At the r2SCAN level, Sn2Co3Ge2 (space group Immm, No. 71) shows a magnetic moment of 0.24 μB per atom.

At the optB88-vdW level, VCrIr3Ni3 (space group P-6m2) shows a magnetic moment of 0.15 μB per atom.